Simulation summary

Si-O bond breaking by HF2⁻(aq) in SiO2 modeled as a Si(OSiH3)(OH)2-OH cluster (3 additional explicit H₂O, etchant at 1 mol L⁻¹, associative reaction path) was studied in ωB97M-V/SMD//B3LYP-D4 (remark: this method missed its lab check), where its electronic energy of the product complex relative to the separated reactants equals -69.4 kJ/mol.
acid hydrolysis of the Si–N bond in the silicon nitride cluster model Si(NH2)3-NHSi(OH)3 by H3O⁺ in aqueous solution (3 additional explicit H₂O, etchant at 1 mol L⁻¹, associative reaction path) was studied in ωB97M-V/SMD//B3LYP-D4 (remark: this method missed its lab check), where its electronic energy of the product complex relative to the separated reactants equals -225.5 kJ/mol.
Within ωB97M-V/SMD//B3LYP-D4, Si nitride Si-N bond cleavage by OH⁻ (Si(OH)3-NHSiF3 cluster, aqueous phase) (3 additional explicit H₂O, etchant at 1 mol L⁻¹, associative reaction path) (remark: this method missed its lab check) is found to have an electronic energy of the product complex relative to the separated reactants of -114.7 kJ/mol.
aqueous hydrolysis of the silicon–nitrogen bond by H2O in silicon nitride modeled as the Si(OH)3-N(SiH3)2 cluster (associative route in pure H₂O, 3 explicit waters in addition to the reactants) was studied in ωB97M-V/SMD//B3LYP-D4 (remark: this method missed its lab check), where its electronic energy of the product complex relative to the separated reactants equals -65.7 kJ/mol.